Task: estimate the PBEsol result for the neutral V_O defect in B1 cadmium(II) oxide (32 atoms/cell).
Answer: average outward displacement of the defect's nearest neighbors -0.017 Å and maximum host-atom displacement Δr_max 0.017 Å

Task: estimate the r²SCAN result for the neutral Se_Sn defect (next to 4 S and 2 Se) in Zr₂Sn₂S₅Se₃ in Cm (24 atoms/cell).
Answer: average outward displacement of the defect's nearest neighbors -0.054 Å and maximum host-atom displacement Δr_max 0.138 Å

Q: What does PBE give for the neutral Ge_Mg defect (site 1 of 2) in Mg₂GeSiO₆ in R3 (40 atoms/cell)?
A: The average outward displacement of the defect's nearest neighbors is 0.112 Å and the maximum host-atom displacement Δr_max is 0.152 Å.

Task: estimate the PBEsol result for the neutral V_In defect in InAlN₂ in I4̄2d (32 atoms/cell) (remark: doubtful: the cell, or its vacuum, may be too small for this result).
Answer: average outward displacement of the defect's nearest neighbors 0.344 Å and maximum host-atom displacement Δr_max 0.348 Å

Q: What does PBE give for the neutral V_Cd defect in CdZnSn₂O₆ in R3 (40 atoms/cell)?
A: The average outward displacement of the defect's nearest neighbors is 0.062 Å and the maximum host-atom displacement Δr_max is 0.212 Å.

Q: What does PBE+D3(BJ) give for the neutral V_Al defect (site 1 of 4) in Al₄TeSeS₂ in P3m1 (32 atoms/cell)?
A: The average outward displacement of the defect's nearest neighbors is -0.414 Å and the maximum host-atom displacement Δr_max is 0.903 Å.

Task: estimate the PBE result for the neutral V_Si defect in HgZnSiSe₄ in I4̄ (35 atoms/cell).
Answer: average outward displacement of the defect's nearest neighbors -0.517 Å and maximum host-atom displacement Δr_max 0.890 Å

Task: estimate the rev-vdW-DF2 result for the neutral V_Nb defect in NbWS₃Se in P3m1 (24 atoms/cell).
Answer: average outward displacement of the defect's nearest neighbors 0.050 Å and maximum host-atom displacement Δr_max 0.068 Å